{"compound": "NbS2H", "system": "P_S in a sheet, 1/18 substitution", "method": "PBEsol", "remark": "doubtful", "ionization energy [eV]": 6.54}
{"compound": "YAuO", "space_group": "P4/nmm", "system": "(100) surface, 5.7 Å film", "method": "HISS+SOC", "ionization energy [eV]": 3.69}
{"compound": "scheelite LuLF", "system": "(101)-oriented surface, 9.2 Å thick layer", "method": "WC", "ionization energy [eV]": 7.86}
{"compound": "Mg2CdZn2S5", "space_group": "I-4m2", "system": "(100) surface, 7.8 Å film", "method": "r2SCAN+D3(BJ)-ATM", "ionization energy [eV]": 6.32}